- cadmoselite (cadmium selenide), [0001], [11-20] shear strain component = +2.25%: EV93 directional harmonic mean hole mass ⟨1/m_h*⟩⁻¹ 0.323 m_e [experimental value: unstrained CdSe (P63mc): hole mass 0.6 m_e]
- orthorhombic MnPtFe4 (Cmmm): GGA-PBEsol (remark: without LO-TO splitting) highest optical phonon frequency at Γ 301 1/cm
- orthorhombic Ba3ZrTi2O9 (Amm2), +0.5% (001) biaxial strain: HSE calculated E_g (direct) 3.669 eV
- SnMoSeTe3 (P-6m2): LAK calculated band gap 0.00 eV